Within phonons at Γ and the response to a field (r2SCAN+rVV10), InTlSe₂ [R-3m, No. 166] (temperature: 600, carriers: electrons, doping: 19) is found to have a total (electronic + ionic) dielectric constant passed to AMSET of 34.9 and an effective polar optical phonon energy of 18 meV.

chalcopyrite MgSiP₂ was studied in r2SCAN+rVV10, where its ΔEf equals -0.52 eV/atom.

ZnSrN [P4/nmm, No. 129] was studied in r2SCAN, for the best-conducting or the mean polarisation, where its lowest plasmon energy (best-conducting or mean polarization) equals 1.45 eV.

SnNaTe₂ [R-3m, No. 166] was studied in GGA-PBEsol, where its logarithmically averaged phonon energy ħω_log equals 7.5 meV, its clean-limit London penetration depth equals 74 nm, its ξ0 (clean limit) equals 868 nm and its product λ⟨ω²⟩ of EPC constant and mean square phonon frequency equals 42 meV².